First-principles data

compound; symmetry; case; theory; remark; net spin within the atom's Voronoi cell [electrons]
ferroelectric orthorhombic hafnium dioxide; -; Ti-on-Hf substitution complexed with H at an interstitial site (Ti_{Hf}–H_{i}), charge -3, spin 1, about C1 symmetry, nucleus: Hf with 7 O at 2.05 to 2.22 Å, 3.46 Å from the atom with the most spin; r²SCAN on HSE06 geometries; the electron may be partly the host's own; 0.011
β-silicon nitride; No. 176; Si-on-N antisite defect complexed with a Si-on-N antisite defect (SiN–SiN), charge -1, spin 1/2, on the N site with 3 Si at a mean 1.73 Å and the N site with 3 Si at a mean 1.73 Å, about C1 symmetry, nucleus: Si with 4 N at 1.73 to 1.74 Å, 5.29 Å from the atom with the most spin; PBEsol on HSE06 geometries; this charge is never the stable one; 0.012